Computed values

Crystal, Theory, Remark, Barrier height Φ_Bn [eV], Barrier height Φ_Bp [eV]
Pnma SrRuO3 (101)/Fm-3m TbN (100), r2SCAN+rVV10 with HSE06 band edges, this method failed a lab check: a barrier's change between two metals on one substrate; 4f levels left out, 0.203, 0.526
Si (110) with a Mo3Si overlayer, r2SCAN with HSE06 band edges, -, 0.523, 0.596